r2SCAN predicts that YNiAl2 (Cmcm, no. 63) has a C11 of 187 GPa, a C12 of 59.3 GPa, a C13 of 83.6 GPa, a C22 of 144 GPa, a C23 of 48.6 GPa and a C33 of 174 GPa. r2SCAN predicts that TiVCu (P4/nmm, no. 129) has a C11 of 192 GPa, a C12 of 110 GPa, a C13 of 83.1 GPa, a C33 of 204 GPa, a C44 of 64.7 GPa and a C66 of 86.6 GPa. r2SCAN gives bismuth orthoborate (BiBO3) (P21/c, no. 14) a C11 of 128 GPa, a C12 of 31.9 GPa, a C13 of 44.1 GPa, a C22 of 118 GPa, a C23 of 52.7 GPa and a C33 of 73.7 GPa. r2SCAN predicts that HfTa2AlC2 (P63/mmc, no. 194) has a C11 of 422 GPa, a C12 of 106 GPa, a C13 of 130 GPa, a C33 of 367 GPa and a C44 of 170 GPa. r2SCAN+rVV10 gives Au2GeTe2 (P21/c, no. 14) a C46 of 0.2 GPa. r2SCAN+rVV10 predicts that Y3InSe2 (Immm, no. 71) has a C44 of 28.9 GPa, a C55 of 80.1 GPa and a C66 of 27.8 GPa. r2SCAN predicts that Li7Nb12O24 (P-1, no. 2) has a C45 of -0.1 GPa, a C46 of 0.3 GPa and a C56 of 0.0 GPa. r2SCAN gives La2CF (R-3m, no. 166) a C11 of 156 GPa, a C12 of 52.8 GPa, a C13 of 58.8 GPa, a C33 of 92.7 GPa, a C44 of 50.3 GPa and a C14 of 13.6 GPa.